three-coordinate N next to Nb in the HfO2 layer of a HfO2 (2 nm)/SiO2 (1.3 nm) gate stack
functional: HSE06 trap levels in a Markov noise model with charge-sheet steps
log₁₀ of the random telegraph signal (RTS) noise in µV: 1.96